First-principles data

Calculations on the gas-phase electron–CoClBr collision process yielding the CoCl⁺ fragment ion, a neutral Br atom and 2 free electrons with PBE0-D3(BJ)//ωB97X-D3(BJ) (remark: not checked against measurements) yield a thermochemical reaction threshold ΔE(0 K) of 12.29 eV. With B2GP-PLYP-D3(BJ)//ωB97X-D3(BJ), we obtain for the reaction InCl3(CO)(g) + e⁻ → InCl3⁻(g) + CO(g) (remark: not checked against measurements) a thermochemical reaction threshold ΔE(0 K) of -2.05 eV. Calculations on the gas-phase dissociative electron attachment e⁻ + ZnCl(OPh) → Zn(OPh) + Cl⁻ with ωB97M-V//ωB97X-D3(BJ) (remark: not checked against measurements) yield a thermochemical reaction threshold ΔE(0 K) of 0.88 eV. Calculations on the formation of the InBrI⁺/Br⁻ ion pair in electron collisions with free InBr2I molecules with B2GP-PLYP-D3(BJ)//ωB97X-D3(BJ) (remark: not checked against measurements) yield a thermochemical reaction threshold ΔE(0 K) of 7.42 eV. Calculations on the gas-phase dissociative ionization e⁻ + Sb(iPr)Cl2 → SbCl2 + iPr⁺ + 2 e⁻ with B2GP-PLYP-D3(BJ)//ωB97X-D3(BJ) (remark: not checked against measurements) yield a thermochemical reaction threshold ΔE(0 K) of 9.61 eV. With r2SCAN-D4//ωB97X-D3(BJ), we obtain for the gas-phase dissociative electron attachment e⁻ + OEt → C2H5⁻ + O (parent molecule: ethoxyl radical) (remark: not checked against measurements; a structure keeps a stray imaginary mode) a thermochemical reaction threshold ΔE(0 K) of 4.42 eV. Calculations on the gas-phase dissociative ionization e⁻ + SnH2(NMe2)2 → SnH2(NMe2)⁺ + NMe2 + 2 e⁻ with PBE0-D3(BJ)//ωB97X-D3(BJ) (remark: not checked against measurements) yield a thermochemical reaction threshold ΔE(0 K) of 8.95 eV. With PBE0-D3(BJ)//ωB97X-D3(BJ), we obtain for the gas-phase dissociative ionization e⁻ + WCl5(NCMe) → WCl5⁺ + MeCN + 2 e⁻ (NCMe: acetonitrile) (remark: not checked against measurements) a thermochemical reaction threshold ΔE(0 K) of 9.40 eV.